Computed values

DFT (r2SCAN) gives ZnIn4 (I4/mmm) an ε_2^inter(3 eV) of 3.4 and an ε_2^inter(5 eV) of 0.76. DFT (r2SCAN) gives ScMgZn (P63/mmc) an ε_2^inter(0.5 eV) of 44, an ε_2^inter(0.75 eV) of 21, an ε_2^inter(1 eV) of 16, an ε_2^inter(1.25 eV) of 11, an ε_2^inter(1.5 eV) of 13 and an ε_2^inter(2 eV) of 16. DFT (r2SCAN) predicts that MgNi2RhN (P4/mmm) has an ε_2^inter(3 eV) of 9.8 and an ε_2^inter(5 eV) of 6.4. DFT (r2SCAN) gives CaPd2Ge2 (P4/nmm) an ε_2^inter(0.5 eV) of 43, an ε_2^inter(0.75 eV) of 61, an ε_2^inter(1 eV) of 42, an ε_2^inter(1.25 eV) of 30, an ε_2^inter(1.5 eV) of 18 and an ε_2^inter(2 eV) of 9.9.